Simulation summary

Compound & Symmetry & Case & Theory & Result \\
\hline
tistarite (Ti₂O₃) & - & fluorine incorporated on the oxygen sublattice (F_{O}), dopant: F, 4.17% & DFT-r2SCAN & average DOS within approximately ±0.4 eV of the Fermi level 0.562 states/eV per atom \\
Sn₅Se₄ & #14 & - & DFT-PBEsol & lattice constant a 7.367 Å; lattice constant b 5.676 Å; unit cell dimension c 12.13 Å; ρ_calc 6.088 g cm⁻³; mean nearest-neighbour (NN) spacing 2.712 Å; β angle of the conventional unit cell 102.1 ° \\